gallium(II) sulfide, Pb_Ga center in a sheet, substituted fraction x = 1/18; HSE06 (remark: doubtful); conduction band minimum below the vacuum level 4.1 eV
Li2ClF (P4/mmm), (110) surface, 16.5 Å film; PBEsol; conduction band minimum below the vacuum level 1.2 eV
rock-salt YN (Fm-3m), (001) surface, 22.1 Å film; PW91; conduction band minimum below the vacuum level 3.1 eV
rhombohedral SnSiGe2 (#160), (11-20) slab, 6.3-Å-thick slab passivated with hydrogen; LAK; conduction band minimum below the vacuum level 3.2 eV
orthorhombic Pb2SSe (#31), (100) slab, 6.4-Å-thick slab; PBEsol; conduction band minimum below the vacuum level 4.0 eV
chalcopyrite magnesium silicon nitride, (110) slab, 9.8-Å-thick slab; PBEsol; conduction band minimum below the vacuum level 2.7 eV
zinc-blende InP (F-43m), (110) surface, 8.3 Å film; PBEsol; conduction band minimum below the vacuum level 4.0 eV; vs measured: electron affinity 4.38 eV (single crystal, (110) face, photoelectric threshold minus gap)
monoclinic PtSSe (#11), free-standing 2D crystal, 1L; r2SCAN; conduction band minimum below the vacuum level 4.4 eV